PtZrSi [P6₃mc, No. 186], (101̄0)-oriented surface, film thickness 3.6 Å by r2SCAN -> electron work function 4.70 eV
AlRu₂W [P4/mmm, No. 123], (110)-oriented surface, film thickness 6.3 Å by PBEsol -> electron work function 4.86 eV
AlTa₂, thin (101)-oriented layer, approximately 10 Å thick, with Co on the outermost Al sites by PBEsol -> electron work function 4.30 eV
Cu₃Ag [P4/nmm, No. 129], (001)-oriented surface, film thickness 13.7 Å by r2SCAN -> electron work function 4.33 eV
SnNi₂BaSb [P4/nmm, No. 129], (100)-oriented surface, film thickness 6.8 Å by BEEF-vdW -> electron work function 3.60 eV
MgPb4S4Se [Imm2], (100) surface, 6.1 Å film by PBEsol -> electron work function 4.13 eV
IrPt8 [I4/mmm], (110) surface, 11.7 Å film by r2SCAN -> electron work function 5.71 eV
La4YAu5 [P4/mmm], (101) surface, 14.4 Å film by BEEF-vdW -> electron work function 3.48 eV
CrPd8 [I4/mmm], (100) surface, 12.3 Å film by PBEsol (remark: not the ground state) -> electron work function 4.89 eV
Mg₂Ba₃ [P4/mmm, No. 123], (101)-oriented surface, film thickness 4.2 Å by PBEsol -> electron work function 2.63 eV
Mg3Zr2 [R-3m], (10-11) surface, 11.0 Å film by r2SCAN -> electron work function 3.72 eV
MoTaSe₄, neutral Mo-on-Ta antisite defect in a sheet, 36-atom supercell by PBEsol -> electron work function 5.43 eV
AlAsO₄ [P2₁, No. 4], (100)-oriented surface, film thickness 8.9 Å by r2SCAN (remark: doubtful: a missing or small moment may come from starting with too little spin, or none) -> electron work function 7.51 eV
Al₃CoRu₂ [P4/nmm, No. 129], (100)-oriented surface, film thickness 10.4 Å by HISS -> electron work function 4.82 eV
Mg₂Ca₆N [Fm3̄m, No. 225], (111)-oriented surface, film thickness 5.9 Å by HSEsol -> electron work function 3.31 eV
Sr2Ag2In [C2/c], (100) surface, 15.4 Å film by r2SCAN -> electron work function 2.40 eV